Calculations on C15 HfNi2 (at the r2SCAN equilibrium geometry) with LAK + Boltzmann transport with a constant mean free path (remark: not checked against measurements) yield a transverse orbital magnetoresistance Δρ/ρ at Bλ = 100 T nm (averaged over three axes) of 1.5 %, a transverse orbital magnetoresistance Δρ/ρ at Bλ = 1000 T nm (averaged over three axes) of 62 %, a longitudinal orbital MR ratio [ρ(B) − ρ(0)]/ρ(0) at Bℓ = 100 T nm, three-axis mean of 0.37 % and a longitudinal orbital MR ratio [ρ(B) − ρ(0)]/ρ(0) at Bℓ = 1000 T nm, three-axis mean of 7.3 %.
With r2SCAN + Boltzmann transport with a constant mean free path, we obtain for Nb3Ga2 (P4/mbm) (at the r2SCAN equilibrium geometry) (remark: not checked against measurements) a transverse orbital magnetoresistance Δρ/ρ at Bλ = 100 T nm (averaged over three axes) of 1.5 %, a transverse orbital magnetoresistance Δρ/ρ at Bλ = 1000 T nm (averaged over three axes) of 37 %, a longitudinal orbital MR ratio [ρ(B) − ρ(0)]/ρ(0) at Bℓ = 100 T nm, three-axis mean of 0.48 % and a longitudinal orbital MR ratio [ρ(B) − ρ(0)]/ρ(0) at Bℓ = 1000 T nm, three-axis mean of 7.1 %.
Calculations on Zr3Ga5 (Cmcm) (r²SCAN geometry, b < a < c setting) with PBEsol + Boltzmann transport with a constant mean free path (remark: not checked against measurements) yield a transverse orbital magnetoresistance Δρ/ρ at Bλ = 100 T nm (averaged over three axes) of 2.9 %, a transverse orbital magnetoresistance Δρ/ρ at Bλ = 1000 T nm (averaged over three axes) of 58 %, a longitudinal orbital MR ratio [ρ(B) − ρ(0)]/ρ(0) at Bℓ = 100 T nm, three-axis mean of 1.4 % and a longitudinal orbital MR ratio [ρ(B) − ρ(0)]/ρ(0) at Bℓ = 1000 T nm, three-axis mean of 24 %.
With r2SCAN + Boltzmann transport with a constant mean free path, we obtain for Ta2Co (I4/mcm) (r2SCAN structure) (remark: not checked against measurements) a transverse orbital magnetoresistance Δρ/ρ at Bλ = 100 T nm (averaged over three axes) of 1.9 %, a transverse orbital magnetoresistance Δρ/ρ at Bλ = 1000 T nm (averaged over three axes) of 48 %, a longitudinal orbital MR ratio [ρ(B) − ρ(0)]/ρ(0) at Bℓ = 100 T nm, three-axis mean of 1.1 % and a longitudinal orbital MR ratio [ρ(B) − ρ(0)]/ρ(0) at Bℓ = 1000 T nm, three-axis mean of 25 %.
With r2SCAN + spin-orbit coupling + Boltzmann transport with a constant mean free path, we obtain for TaSiAs (P4/nmm) (at the r2SCAN equilibrium geometry) (remark: not checked against measurements) a transverse orbital magnetoresistance Δρ/ρ at Bλ = 100 T nm (averaged over three axes) of 3.9 %, a transverse orbital magnetoresistance Δρ/ρ at Bλ = 1000 T nm (averaged over three axes) of 120 %, a longitudinal orbital MR ratio [ρ(B) − ρ(0)]/ρ(0) at Bℓ = 100 T nm, three-axis mean of 1.4 % and a longitudinal orbital MR ratio [ρ(B) − ρ(0)]/ρ(0) at Bℓ = 1000 T nm, three-axis mean of 25 %.
With HSE06 + Boltzmann transport with a constant mean free path, we obtain for Sr3Rh8B6 (Fmmm) (relaxed using the r2SCAN functional, a the shortest axis and c the longest) (remark: not checked against measurements) a transverse orbital magnetoresistance Δρ/ρ at Bλ = 100 T nm (averaged over three axes) of 1.9 %, a transverse orbital magnetoresistance Δρ/ρ at Bλ = 1000 T nm (averaged over three axes) of 59 %, a longitudinal orbital MR ratio [ρ(B) − ρ(0)]/ρ(0) at Bℓ = 100 T nm, three-axis mean of 0.36 % and a longitudinal orbital MR ratio [ρ(B) − ρ(0)]/ρ(0) at Bℓ = 1000 T nm, three-axis mean of 5.7 %.
With r2SCAN + spin-orbit coupling + Boltzmann transport with a constant mean free path, we obtain for Sc3PbB (Pm-3m) (r2SCAN structure) (remark: not checked against measurements) a transverse orbital magnetoresistance Δρ/ρ at Bλ = 100 T nm (averaged over three axes) of 7.6 %, a transverse orbital magnetoresistance Δρ/ρ at Bλ = 1000 T nm (averaged over three axes) of 160 %, a longitudinal orbital MR ratio [ρ(B) − ρ(0)]/ρ(0) at Bℓ = 100 T nm, three-axis mean of 4.3 % and a longitudinal orbital MR ratio [ρ(B) − ρ(0)]/ρ(0) at Bℓ = 1000 T nm, three-axis mean of 42 %.
Calculations on Ti2Pd3 (Cmcm) (r2SCAN-relaxed structure, c < b < a) with r2SCAN + Boltzmann transport with a constant mean free path (remark: not checked against measurements) yield a transverse orbital magnetoresistance Δρ/ρ at Bλ = 100 T nm (averaged over three axes) of 3.3 %, a transverse orbital magnetoresistance Δρ/ρ at Bλ = 1000 T nm (averaged over three axes) of 75 %, a longitudinal orbital MR ratio [ρ(B) − ρ(0)]/ρ(0) at Bℓ = 100 T nm, three-axis mean of 1.8 % and a longitudinal orbital MR ratio [ρ(B) − ρ(0)]/ρ(0) at Bℓ = 1000 T nm, three-axis mean of 30 %.
With PBEsol + Boltzmann transport with a constant mean free path, we obtain for Y2Ni2In (Cmmm) (at the r2SCAN equilibrium geometry, lattice constants ordered c < a < b) (remark: not checked against measurements) a transverse orbital magnetoresistance Δρ/ρ at Bλ = 100 T nm (averaged over three axes) of 1.9 %, a transverse orbital magnetoresistance Δρ/ρ at Bλ = 1000 T nm (averaged over three axes) of 50 %, a longitudinal orbital MR ratio [ρ(B) − ρ(0)]/ρ(0) at Bℓ = 100 T nm, three-axis mean of 0.79 % and a longitudinal orbital MR ratio [ρ(B) − ρ(0)]/ρ(0) at Bℓ = 1000 T nm, three-axis mean of 16 %.
Calculations on LiRuSn4 (I4/mcm) (at the r2SCAN equilibrium geometry) with r2SCAN + Boltzmann transport with a constant mean free path (remark: not checked against measurements) yield a transverse orbital magnetoresistance Δρ/ρ at Bλ = 100 T nm (averaged over three axes) of 2.5 %, a transverse orbital magnetoresistance Δρ/ρ at Bλ = 1000 T nm (averaged over three axes) of 63 %, a longitudinal orbital MR ratio [ρ(B) − ρ(0)]/ρ(0) at Bℓ = 100 T nm, three-axis mean of 0.99 % and a longitudinal orbital MR ratio [ρ(B) − ρ(0)]/ρ(0) at Bℓ = 1000 T nm, three-axis mean of 21 %.
Calculations on Lu4NiGa12 (Im-3m) (at the r2SCAN equilibrium geometry) with HSE06 + Boltzmann transport with a constant mean free path (remark: not checked against measurements) yield a transverse orbital magnetoresistance Δρ/ρ at Bλ = 100 T nm (averaged over three axes) of 11 %, a transverse orbital magnetoresistance Δρ/ρ at Bλ = 1000 T nm (averaged over three axes) of 290 %, a longitudinal orbital MR ratio [ρ(B) − ρ(0)]/ρ(0) at Bℓ = 100 T nm, three-axis mean of 6.5 % and a longitudinal orbital MR ratio [ρ(B) − ρ(0)]/ρ(0) at Bℓ = 1000 T nm, three-axis mean of 44 %.
With PBEsol + Boltzmann transport with a constant mean free path, we obtain for NbNiGe (Pnma) (r2SCAN structure, axes b < a < c) (remark: not checked against measurements) a transverse orbital magnetoresistance Δρ/ρ at Bλ = 100 T nm (averaged over three axes) of 2.1 %, a transverse orbital magnetoresistance Δρ/ρ at Bλ = 1000 T nm (averaged over three axes) of 45 %, a longitudinal orbital MR ratio [ρ(B) − ρ(0)]/ρ(0) at Bℓ = 100 T nm, three-axis mean of 1.3 % and a longitudinal orbital MR ratio [ρ(B) − ρ(0)]/ρ(0) at Bℓ = 1000 T nm, three-axis mean of 23 %.
With LAK + Boltzmann transport with a constant mean free path, we obtain for 1T-iridium ditelluride (at the r2SCAN equilibrium geometry) (remark: not checked against measurements; without dispersion, so weakly bound layers or chains may lie too far apart) a transverse orbital magnetoresistance Δρ/ρ at Bλ = 100 T nm (averaged over three axes) of 0.72 %, a transverse orbital magnetoresistance Δρ/ρ at Bλ = 1000 T nm (averaged over three axes) of 24 %, a longitudinal orbital MR ratio [ρ(B) − ρ(0)]/ρ(0) at Bℓ = 100 T nm, three-axis mean of 0.61 % and a longitudinal orbital MR ratio [ρ(B) − ρ(0)]/ρ(0) at Bℓ = 1000 T nm, three-axis mean of 27 %.
With LAK + Boltzmann transport with a constant mean free path, we obtain for NbReSi (Ima2) (at the r2SCAN equilibrium geometry, lattice constants ordered c < a < b) (remark: not checked against measurements) a transverse orbital magnetoresistance Δρ/ρ at Bλ = 100 T nm (averaged over three axes) of 1.7 %, a transverse orbital magnetoresistance Δρ/ρ at Bλ = 1000 T nm (averaged over three axes) of 59 %, a longitudinal orbital MR ratio [ρ(B) − ρ(0)]/ρ(0) at Bℓ = 100 T nm, three-axis mean of 0.55 % and a longitudinal orbital MR ratio [ρ(B) − ρ(0)]/ρ(0) at Bℓ = 1000 T nm, three-axis mean of 13 %.
With r2SCAN + spin-orbit coupling + Boltzmann transport with a constant mean free path, we obtain for BaGaGe (P63/mmc) (at the r2SCAN equilibrium geometry) (remark: not checked against measurements) a transverse orbital magnetoresistance Δρ/ρ at Bλ = 100 T nm (averaged over three axes) of 3.4 %, a transverse orbital magnetoresistance Δρ/ρ at Bλ = 1000 T nm (averaged over three axes) of 78 %, a longitudinal orbital MR ratio [ρ(B) − ρ(0)]/ρ(0) at Bℓ = 100 T nm, three-axis mean of 0.16 % and a longitudinal orbital MR ratio [ρ(B) − ρ(0)]/ρ(0) at Bℓ = 1000 T nm, three-axis mean of 2.9 %.
With r2SCAN + Boltzmann transport with a constant mean free path, we obtain for Li2PtSb (F-43m) (at the r2SCAN equilibrium geometry) (remark: not checked against measurements) a transverse orbital magnetoresistance Δρ/ρ at Bλ = 100 T nm (averaged over three axes) of 0.55 %, a transverse orbital magnetoresistance Δρ/ρ at Bλ = 1000 T nm (averaged over three axes) of 18 %, a longitudinal orbital MR ratio [ρ(B) − ρ(0)]/ρ(0) at Bℓ = 100 T nm, three-axis mean of 0.57 % and a longitudinal orbital MR ratio [ρ(B) − ρ(0)]/ρ(0) at Bℓ = 1000 T nm, three-axis mean of 16 %.
With PBEsol + Boltzmann transport with a constant mean free path, we obtain for YAuIn (P-62m) (at the r2SCAN equilibrium geometry) (remark: not checked against measurements) a transverse orbital magnetoresistance Δρ/ρ at Bλ = 100 T nm (averaged over three axes) of 1.1 %, a transverse orbital magnetoresistance Δρ/ρ at Bλ = 1000 T nm (averaged over three axes) of 35 %, a longitudinal orbital MR ratio [ρ(B) − ρ(0)]/ρ(0) at Bℓ = 100 T nm, three-axis mean of 0.50 % and a longitudinal orbital MR ratio [ρ(B) − ρ(0)]/ρ(0) at Bℓ = 1000 T nm, three-axis mean of 12 %.
With LAK + Boltzmann transport with a constant mean free path, we obtain for La2PI2 (P-3m1) (r2SCAN structure) (remark: not checked against measurements; without dispersion, so weakly bound layers or chains may lie too far apart) a transverse orbital magnetoresistance Δρ/ρ at Bλ = 100 T nm (averaged over three axes) of 0.52 %, a transverse orbital magnetoresistance Δρ/ρ at Bλ = 1000 T nm (averaged over three axes) of 34 %, a longitudinal orbital MR ratio [ρ(B) − ρ(0)]/ρ(0) at Bℓ = 100 T nm, three-axis mean of 0.21 % and a longitudinal orbital MR ratio [ρ(B) − ρ(0)]/ρ(0) at Bℓ = 1000 T nm, three-axis mean of 13 %.
With r2SCAN + spin-orbit coupling + Boltzmann transport with a constant mean free path, we obtain for TiPtSi (Pnma) (r2SCAN structure, axes b < a < c) (remark: not checked against measurements) a transverse orbital magnetoresistance Δρ/ρ at Bλ = 100 T nm (averaged over three axes) of 4.3 %, a transverse orbital magnetoresistance Δρ/ρ at Bλ = 1000 T nm (averaged over three axes) of 180 %, a longitudinal orbital MR ratio [ρ(B) − ρ(0)]/ρ(0) at Bℓ = 100 T nm, three-axis mean of 0.80 % and a longitudinal orbital MR ratio [ρ(B) − ρ(0)]/ρ(0) at Bℓ = 1000 T nm, three-axis mean of 13 %.
With HSE06 + Boltzmann transport with a constant mean free path, we obtain for 1T-Ta2CS2 (P-3m1) (r2SCAN structure) (remark: not checked against measurements; without dispersion, so weakly bound layers or chains may lie too far apart) a transverse orbital magnetoresistance Δρ/ρ at Bλ = 100 T nm (averaged over three axes) of 1.8 %, a transverse orbital magnetoresistance Δρ/ρ at Bλ = 1000 T nm (averaged over three axes) of 55 %, a longitudinal orbital MR ratio [ρ(B) − ρ(0)]/ρ(0) at Bℓ = 100 T nm, three-axis mean of 1.8 % and a longitudinal orbital MR ratio [ρ(B) − ρ(0)]/ρ(0) at Bℓ = 1000 T nm, three-axis mean of 26 %.
Calculations on AgMo6Se8 Chevrel phase (at the r2SCAN equilibrium geometry) with HSE06 + Boltzmann transport with a constant mean free path (remark: not checked against measurements) yield a transverse orbital magnetoresistance Δρ/ρ at Bλ = 100 T nm (averaged over three axes) of 1.3 %, a transverse orbital magnetoresistance Δρ/ρ at Bλ = 1000 T nm (averaged over three axes) of 45 %, a longitudinal orbital MR ratio [ρ(B) − ρ(0)]/ρ(0) at Bℓ = 100 T nm, three-axis mean of 0.80 % and a longitudinal orbital MR ratio [ρ(B) − ρ(0)]/ρ(0) at Bℓ = 1000 T nm, three-axis mean of 22 %.
With PBEsol + Boltzmann transport with a constant mean free path, we obtain for La3ZrSb5 (P63/mcm) (at the r2SCAN equilibrium geometry) (remark: not checked against measurements; without dispersion, so weakly bound layers or chains may lie too far apart) a transverse orbital magnetoresistance Δρ/ρ at Bλ = 100 T nm (averaged over three axes) of 4.0 %, a transverse orbital magnetoresistance Δρ/ρ at Bλ = 1000 T nm (averaged over three axes) of 61 %, a longitudinal orbital MR ratio [ρ(B) − ρ(0)]/ρ(0) at Bℓ = 100 T nm, three-axis mean of 2.6 % and a longitudinal orbital MR ratio [ρ(B) − ρ(0)]/ρ(0) at Bℓ = 1000 T nm, three-axis mean of 33 %.
With PBEsol + Boltzmann transport with a constant mean free path, we obtain for MoAl5 (P6322) (at the r2SCAN equilibrium geometry) (remark: not checked against measurements) a transverse orbital magnetoresistance Δρ/ρ at Bλ = 100 T nm (averaged over three axes) of 0.68 %, a transverse orbital magnetoresistance Δρ/ρ at Bλ = 1000 T nm (averaged over three axes) of 21 %, a longitudinal orbital MR ratio [ρ(B) − ρ(0)]/ρ(0) at Bℓ = 100 T nm, three-axis mean of 0.17 % and a longitudinal orbital MR ratio [ρ(B) − ρ(0)]/ρ(0) at Bℓ = 1000 T nm, three-axis mean of 6.4 %.
With PBEsol + Boltzmann transport with a constant mean free path, we obtain for Ni5Ga3 (Cmmm) (at the r2SCAN equilibrium geometry, lattice constants ordered c < a < b) (remark: not checked against measurements) a transverse orbital magnetoresistance Δρ/ρ at Bλ = 100 T nm (averaged over three axes) of 1.3 %, a transverse orbital magnetoresistance Δρ/ρ at Bλ = 1000 T nm (averaged over three axes) of 31 %, a longitudinal orbital MR ratio [ρ(B) − ρ(0)]/ρ(0) at Bℓ = 100 T nm, three-axis mean of 0.51 % and a longitudinal orbital MR ratio [ρ(B) − ρ(0)]/ρ(0) at Bℓ = 1000 T nm, three-axis mean of 13 %.